With r²SCAN, we obtain for Al2Ga2Sr (P4/nmm) a gallium 4s occupation number per atom of 1.1, a mean energy of the filled gallium 4s states measured from the Fermi level of -6.80 eV, a gallium 4p occupation number per atom of 2.5, a mean energy of the filled gallium 4p states measured from the Fermi level of -3.13 eV, an aluminum 3p occupation number per atom of 2.2 and a mean energy of the filled aluminum 3p states measured from the Fermi level of -3.64 eV.

With r2SCAN+rVV10, we obtain for KAu2AsS4 (I222) a computed smallest direct gap including spin–orbit coupling (SOC) of 1.04 eV.

Calculations on Mo4Nb5Zn (P4/mmm) with r²SCAN yield a compression modulus of 208 GPa.

With r²SCAN, we obtain for Ca6NZn2 (Fm-3m) a spontaneous magnetization of 0.040 T and a spin polarization of the density of states at the Fermi level of 9 %.